First-principles data

Calculations on tetragonal Pb$_3$AsClBr$_2$ (P4/mmm, no. 123) with DFT-PBEsol (remark: doubtful: differences from other cells or methods may come from unequal k-meshes, smearings or other settings) yield a G$_{VRH}$ of 18.95 GPa, a Young's modulus E in the Hill approximation of 49.04 GPa, an elastic constant C$_{11}$ of 101.2 GPa, an elastic constant C$_{12}$ of 10.34 GPa, an elastic constant C$_{13}$ of 7.62 GPa and an elastic constant C$_{33}$ of 102.9 GPa.
With PET-OMat-S (machine-learned potential), we obtain for tetragonal CaAuZn$_2$Ga (I4mm, no. 107) a G$_{VRH}$ of 15.20 GPa, a Young's modulus E in the Hill approximation of 42.27 GPa, an elastic constant C$_{11}$ of 77.55 GPa, an elastic constant C$_{12}$ of 48.97 GPa, an elastic constant C$_{13}$ of 60.43 GPa and an elastic constant C$_{33}$ of 91.87 GPa.